Calculated properties

DFT-r2SCAN gives BaRh2As2 (C2/c) a real part of the relative permittivity at 633 nm of 0.28 and an imaginary part of the dielectric constant at a wavelength of 633 nm of 14. DFT-r2SCAN predicts that Ni2CuZn (I4/mmm) has a real part of the relative permittivity at 633 nm of -6.3 and an imaginary part of the dielectric constant at a wavelength of 633 nm of 18. DFT-r2SCAN gives La2NiSi3 (Fmmm) a real part of the relative permittivity at 633 nm of 5.9 and an imaginary part of the dielectric constant at a wavelength of 633 nm of 18. DFT-r2SCAN gives CaTcIrSi2 (I-4m2) a real part of the relative permittivity at 633 nm of 0.82 and an imaginary part of the dielectric constant at a wavelength of 633 nm of 16. DFT-r2SCAN predicts that CaSc2Au4Al (R-3m) has a real part of the relative permittivity at 633 nm of -8.1 and an imaginary part of the dielectric constant at a wavelength of 633 nm of 18. DFT-r2SCAN gives ScCo3Si7 (R-3c) a real part of the relative permittivity at 633 nm of 21 and an imaginary part of the dielectric constant at a wavelength of 633 nm of 25. DFT-r2SCAN predicts that La2Rh3SnGe4 (P-4m2) has a real part of the relative permittivity at 633 nm of 2.2 and an imaginary part of the dielectric constant at a wavelength of 633 nm of 17. DFT-r2SCAN gives YCoIn5 (P4/mmm) a real part of the relative permittivity at 633 nm of 7.5 and an imaginary part of the dielectric constant at a wavelength of 633 nm of 38. DFT-r2SCAN gives TiVCP (P-3m1) a real part of the relative permittivity at 633 nm of 1.4 and an imaginary part of the dielectric constant at a wavelength of 633 nm of 20. DFT-r2SCAN predicts that Y2AuIn (P4/mmm) has a real part of the relative permittivity at 633 nm of -1.3 and an imaginary part of the dielectric constant at a wavelength of 633 nm of 18. DFT-r2SCAN gives Mg4AuGa (R-3m) a real part of the relative permittivity at 633 nm of -11 and an imaginary part of the dielectric constant at a wavelength of 633 nm of 6.7. r2SCAN+rVV10 gives AcThTe6 (Amm2) a real part of the relative permittivity at 633 nm of 0.71 and an imaginary part of the dielectric constant at a wavelength of 633 nm of 3.7. DFT-r2SCAN gives Ag2Bi (Fd-3m) a real part of the relative permittivity at 633 nm of -8.8 and an imaginary part of the dielectric constant at a wavelength of 633 nm of 31. DFT-r2SCAN gives Sr2Ga3Al4Sn (P-4m2) a real part of the relative permittivity at 633 nm of 5.7 and an imaginary part of the dielectric constant at a wavelength of 633 nm of 29. DFT-r2SCAN gives Hf6ZrAl (Amm2) a real part of the relative permittivity at 633 nm of -6.2 and an imaginary part of the dielectric constant at a wavelength of 633 nm of 23. DFT-r2SCAN gives La2Zn3Ga4Sn (P-4m2) a real part of the relative permittivity at 633 nm of -3.2 and an imaginary part of the dielectric constant at a wavelength of 633 nm of 28. DFT-r2SCAN predicts that Tm6Ni2Sn (Immm) has a real part of the relative permittivity at 633 nm of -2.1 and an imaginary part of the dielectric constant at a wavelength of 633 nm of 19. DFT-r2SCAN predicts that Y2RhAu (P4/mmm) has a real part of the relative permittivity at 633 nm of -3.7 and an imaginary part of the dielectric constant at a wavelength of 633 nm of 7.1. DFT-r2SCAN gives SrZnIn2 (Cmcm) a real part of the relative permittivity at 633 nm of -1.6 and an imaginary part of the dielectric constant at a wavelength of 633 nm of 17. DFT-r2SCAN predicts that BaCu4Si2 (I4/mcm) has a real part of the relative permittivity at 633 nm of 4.3 and an imaginary part of the dielectric constant at a wavelength of 633 nm of 9.2. DFT-r2SCAN predicts that Sc5Zr4N10 (C2/m) has a real part of the relative permittivity at 633 nm of 8.8 and an imaginary part of the dielectric constant at a wavelength of 633 nm of 1.5. DFT-r2SCAN gives Mg5IrPt4 (P4/mmm) a real part of the relative permittivity at 633 nm of -13 and an imaginary part of the dielectric constant at a wavelength of 633 nm of 17. DFT-r2SCAN predicts that HfNbCu2Si4 (P4mm) has a real part of the relative permittivity at 633 nm of 4.7 and an imaginary part of the dielectric constant at a wavelength of 633 nm of 33. DFT-r2SCAN gives LaRhGe (P2_1/c) a real part of the relative permittivity at 633 nm of -2.7 and an imaginary part of the dielectric constant at a wavelength of 633 nm of 18.